First-principles data

Task: estimate the DFT (LDA) result for a parallel bilayer of CdBr<sub>2</sub> along the sliding pathway from AbC/AbC to AbC/BcA stacking (atomic planes listed from the bottom, A/B/C for anions and a/b/c for cations) (remark: not checked against measurements; the LDA lacks long-range dispersion).
Answer: interlayer binding energy (in AbC AbC stacking) 7.56 meV/Å²

Q: What does hybrid DFT (HSE06) give for a Hf-for-Si substitution adjacent to a C-for-Si substitution in beta-Si<sub>3</sub>N<sub>4</sub> (space group P6<sub>3</sub>/m) (charge -3, spin 1/2, about C1 symmetry, nucleus: N with 3 Si at 1.69 to 1.81 Å, 2.67 Å from the atom with the most spin)?
A: The isotropic ¹⁴N hyperfine coupling a is 13.6 MHz, the axial ¹⁴N hyperfine coupling b (A∥ = a + 2b) is 1.37 MHz, the quadrupole coupling eQVzz/h of ¹⁴N is -2.20 MHz, the field-gradient asymmetry η is 0.01, the net spin on the atom (in its Voronoi cell) is 0.030 electrons and the net s spin on the atom (in its PAW sphere) is 0.004 electrons.

Q: What does PBE0-D3(BJ)//ωB97X-D3(BJ) give for the product complex of the gas-phase ligand exchange Co(acac)2 + SiH(CH3)3 → CoH(acac) + Si(CH3)3(OC(CH3)(CHC(CH3)(O))) (quartet; acac: acetylacetonate) (remark: not checked against measurements)?
A: The enthalpy at 298 K relative to the separated reactants is 58.2 kJ/mol.

Task: estimate the RPBE//rev-vdW-DF2 result for CH<sub>3</sub>CH<sub>2</sub>O adsorbed on Mo(110) already carrying 2.9 (CH<sub>3</sub>)<sub>3</sub>CN adsorbates per square nanometre (in-plane cell area 1.75 nm²) (remark: the same calculation in rev-vdW-DF2 missed its lab check on clean surfaces; the clean surface's cell may differ in width).
Answer: change in adsorption energy from the clean surface (positive if weaker) 1.04 eV

Task: estimate the PBEsol on r2SCAN geometries result for Cr impurity in RuAl intermetallic (space group Pm-3m) (chemical potentials bounded by the elemental phases or spontaneous vacancy formation, competing compounds not considered) (remark: the same calculation in r2SCAN missed its lab check; this route is in doubt).
Answer: equilibrium activation energy of diffusion by Ru vacancies, from its most stable site (Ru-rich) 5.16 eV, equilibrium activation energy of diffusion by Al vacancies, from its most stable site (Ru-rich) 6.06 eV, equilibrium activation energy of diffusion by Ru vacancies, from its most stable site (Al-rich) 2.75 eV and equilibrium activation energy of diffusion by Al vacancies, from its most stable site (Al-rich) 8.66 eV

Q: What does DFT (r2SCAN) give for an O atom (bonded to 3 In and 1 Zn at 1.90 to 2.28 Å) in amorphous In-Zn oxide (In:Zn = 1:1) (defect-free, quenched sample 5) (remark: such values missed their lab check; a learned potential made the glass)?
A: The quadrupole coupling C_Q of ¹⁷O is -2.12 MHz and the field-gradient asymmetry η is 0.72.

Q: What does HISS give for interstitial Li adjacent to a N-for-O substitution in alpha-quartz SiO<sub>2</sub> (space group P3<sub>2</sub>21) (N↑ − N↓ equivalent to 1 μB at q = -1 and 0 μB at q = -2, higher-lying local minimum at q = -2) (remark: one charge is never the lowest (negative U); the pair isn't bound at some charges; this method missed its lab check)?
A: The transition level above valence band (-1/-2) is 8.10 eV and the transition level below conduction band (-1/-2) is 0.88 eV.

Q: What does hybrid DFT (HSE06) give for a Zn-for-Ga substitution adjacent to an In-for-Ga substitution in beta-Ga<sub>2</sub>O<sub>3</sub> (charge 0, spin 1/2, on the Ga site with 4 O at a mean 1.84 Å and the Ga site with 6 O at a mean 2.00 Å, about Cs symmetry, nucleus: Ga with 4 O at 1.83 to 1.87 Å, 4.44 Å from the atom with the most spin, mean of 2 alike) (remark: the isotropic part lacks core polarization)?
A: The principal ⁶⁹Ga hyperfine value (smallest in size) is -1.84 MHz, the principal ⁶⁹Ga hyperfine value (middle in size) is -3.91 MHz and the principal ⁶⁹Ga hyperfine value (largest in size) is -4.20 MHz.

Task: estimate the rev-vdW-DF2 result for the reaction ZrCpCl3* → Zr(cyclo[CCHCHCHCH])Cl3* + H* on Al-terminated D023-ZrAl3(110) (remark: this method puts whole depositions too far uphill).
Answer: reaction energy (each species adsorbed separately) -0.26 eV

Q: What does r2SCAN ΔSCF on HSE06 geometries give for a Si atom (bonded to 1 O at 1.68 Å, 2 Si at 2.34 to 2.46 Å and 1 Ge at 2.44 Å; 1.4 Å from the defect's centre; 0.9 Å into the amorphous SiO2 from the interface) at an O vacancy (charge 0; 1.8 Å into the amorphous SiO2 from the interface) in a stack of Si<sub>0.75</sub>Ge<sub>0.25</sub>(001)/SiO<sub>2</sub> heterostructure with the Si<sub>0.75</sub>Ge<sub>0.25</sub> epitaxially strained to Si (remark: atoms' shifts narrowly missed their lab check; one small model of the interface; the alloy is an ordered stand-in; the frozen core made Si's shifts 12% too large in test molecules; includes this model's interface dipole)?
A: The core-level Si 2p binding-energy shift (relative to the mean line inside the Si0.75Ge0.25 without the defect) is 1.15 eV.

Q: What does transition-state theory on RPBE//r2SCAN+rVV10 give for the etch step *WCl2 + *Cl → WCl3(g) (the W is an adatom, and takes Cl from the terrace) on W(110) with a terrace Cl coverage of 0.9 nm⁻² (surface area of 1.13 nm² per cell) (remark: not checked against measurements; a higher saddle may lie on the way; the products lie above the transition state)?
A: The log10 of the rate constant of crossing the barrier in s⁻¹ (25 °C) is -7.2, the log10 of the rate constant of crossing the barrier in s⁻¹ (250 °C) is 1.6 and the log10 of the rate constant of crossing the barrier in s⁻¹ (600 °C) is 6.2.

Task: estimate the DFT-PBEsol result for Al<sub>3</sub>Sc intermetallic (space group Pm-3m) (L1_2, strain applied along the (110) plane normal, no lateral relaxation).
Answer: true tensile stress (at 18% tensile strain) 13.3 GPa and true tensile stress (at 21% tensile strain) 13.9 GPa

Q: What does r2SCAN-D4//ωB97X-D3(BJ) give for the abstraction reaction NiCl<sub>2</sub> + GeH<sub>3</sub> → NiCl + GeH<sub>3</sub>Cl in the gas phase (remark: the same calculation in ωB97M-V missed its lab check on transition metals' reaction enthalpies)?
A: The reaction enthalpy at 298 K is 0.5 kJ/mol.

Task: estimate the RPBE on rescaled r2SCAN geometries result for an added nitrogen atom in amorphous W<sub>4</sub>N (single cell, highest saddle along the lowest-barrier percolating path, neighbours W at 1.96, 2.00, 2.04, 2.12 Å, no ZPE) (remark: not checked against measurements; exchange with the host's own atoms wasn't searched, and may be easier; for H in metallic glasses such barriers are mostly above the measured ones; a learned potential made the glass).
Answer: activation energy of permeation (per atom, from N2 gas) 0.82 eV and activation energy of diffusion 1.69 eV

Q: What does r2SCAN ΔSCF give for a metal with a share of the trapped electrons at an O vacancy (charge 0) in amorphous In-Ga-Zn-O (In:Ga:Zn = 4:1:1) (remark: not checked against measurements; a learned potential made the glass; some sites aren't minima in HSE06)?
A: The core-level Ga 2p binding-energy shift (relative to its element's mean in the defect-free film, mean over 8 sites where that is Ga) is -0.39 eV, the core-level Ga 2p binding-energy shift (relative to its element's mean in the defect-free film, lowest of 8 sites where that is Ga) is -0.88 eV, the core-level Ga 2p binding-energy shift (relative to its element's mean in the defect-free film, highest of 8 sites where that is Ga) is -0.09 eV and the scatter (1σ) of the core-level Ga 2p binding-energy shift (over 8 sites where that is Ga) is 0.25 eV.

Task: estimate the HSE06-D3(BJ)//r2SCAN+rVV10 result for the reaction Sc* + 3 F* + Hacnac(g) → Sc vacancy + ScF2(acnac)(g) + HF(g) (acnac = 4-iminopent-2-en-2-olate) at a top Sc atom (originally bonded to 5 F) on ScF<sub>3</sub>(100) at its fivefold site (surface area of 1.62 nm² per cell) (remark: r2SCAN+rVV10 missed its lab check on which materials etch; includes a rearrangement of the surface; the vacancy's form may be peculiar to r2SCAN+rVV10).
Answer: overall reaction energy per atom removed 5.18 eV

Q: What does PBEsol on r2SCAN geometries give for Mo_i in amorphous CaMgSi<sub>2</sub>O<sub>6</sub> (q = +1, E<sub>F</sub> = E<sub>g</sub>/2 above the VBM, average of the lowest-energy sites of all cells) (remark: not checked against measurements; a learned potential made the glass)?
A: The solution energy (against bulk Mo) is 2.87 eV and the solution energy (against a free Mo atom) is -4.25 eV.

Q: What does r2SCAN+rVV10 give for the ligand transfer F* + Si(CH3)4 → CH3* + SiF(CH3)3, which hands CH3 to a top Zr atom (originally bonded to 6 F) on amorphous-phase ZrF<sub>4</sub> (surface area of 1.39 nm² per cell) (remark: this method missed its lab check on barriers; one site of one small amorphous model)?
A: The activation barrier (from the adsorbed state) is 1.56 eV, the transition-state energy (relative to the separated reactants) is 1.08 eV, the reverse barrier (from the adsorbed products) is 1.26 eV and the overall barrier (largest rise from any state to a later one, desorption included) is 1.56 eV.

Task: estimate the hybrid DFT (HSE06) result for Ru on Ge's site in diamond-cubic Ge (space group Fd-3m) (at the measured lattice, charge -1, spin 1/2, about C3v symmetry, nucleus: Ru with 4 Ge at 2.34 to 2.37 Å, part of the defect and with the most spin) (remark: not checked against measurements; sensitive to the k-mesh; rough, as it's sensitive to the k-mesh).
Answer: quadrupole coupling eQVzz/h of ¹⁰¹Ru -133 MHz and field-gradient asymmetry η 0.00

Q: What does HSE06-D3(BJ)//r2SCAN+rVV10 give for the reaction C3H8(g) → CH(CH3)2* + H* (dissociative adsorption) at the two atoms of one dimer (bare Si and bare Si) on otherwise H-covered cubic SiC(001)-2×1 (3C polytype) (A = 1.52 nm² per surface cell) (remark: not checked against measurements)?
A: The adsorption energy before reaction (negative if bound) is -0.45 eV and the reaction energy (from the separated reactants to the product) is -2.86 eV.

Task: estimate the r2SCAN+rVV10//rev-vdW-DF2 result for the elementary step CH<sub>3</sub>OH* → CH<sub>3</sub>* + OH* over Ru(0001) in the presence of 5.9 preadsorbed C<sub>2</sub>H<sub>5</sub> species per nm² (in-plane cell area 1.02 nm²) (remark: not checked against measurements).
Answer: reaction energy (each species adsorbed separately) -0.23 eV

Q: What does r2SCAN molecular dynamics give for the recoil ejection of H2O from the surface of rearranged form of bare monoclinic HfO2(001), then modified (added HCl: 11.4 per nm²) (COM kick to H<sub>2</sub>O along the outward normal, E<sub>recoil</sub> = 1.796 eV, 1 O-Hf bond to slab, group's O at depth 2.31 Å from topmost atom, A<sub>cell</sub> = 1.06 nm², T = 0 K, one run) (remark: may be off, as the trajectory didn't conserve energy well)?
A: The kinetic energy of the H2O along the normal (at 11.8 fs) is 1.62 eV, the kinetic energy of the H2O along the normal (at 25.3 fs) is 1.21 eV, the kinetic energy of the H2O along the normal (at 40.3 fs) is 0.80 eV, the kinetic energy of the H2O along the normal (at 59.8 fs) is 0.46 eV, the kinetic energy of the H2O along the normal (at 85.3 fs) is 0.26 eV and the kinetic energy of the H2O along the normal (at 119.8 fs) is 0.16 eV.

Q: What does harmonic transition-state theory on rev-vdW-DF2 give for the elementary step Ir(CH<sub>2</sub>CHCH<sub>2</sub>)<sub>3</sub>* → Ir(CH<sub>2</sub>CHCH<sub>2</sub>)<sub>2</sub>* + CH<sub>2</sub>CHCH<sub>2</sub>* over Ir(211) in the presence of 7.7 preadsorbed NH species per nm² (in-plane cell area 1.82 nm²) (remark: this method missed its lab check on clean surfaces' barriers; may be too fast, as any rise to the separated fragments isn't counted)?
A: The log10 of the forward rate constant in s⁻¹ (200 °C) is 7.3, the log10 of the forward rate constant in s⁻¹ (300 °C) is 8.3, the log10 of the forward rate constant in s⁻¹ (400 °C) is 9.0 and the log10 of the reaction probability per collision from the gas (300 °C, if the layer doesn't block it) is 0.0.

Q: What does ωB97M-V//ωB97X-D3(BJ) give for the homogeneous gas-phase step Sc(N(CH<sub>3</sub>)<sub>2</sub>)3 + H ⟶ H<sub>2</sub> + Sc(CH<sub>3</sub>NCH<sub>2</sub>)(N(CH<sub>3</sub>)<sub>2</sub>)2?
A: The Eckart tunneling factor at the highest transition state (100 °C) is 1, the Eckart tunneling factor at the highest transition state (200 °C) is 1, the Eckart tunneling factor at the highest transition state (300 °C) is 1 and the Eckart tunneling factor at the highest transition state (400 °C) is 1.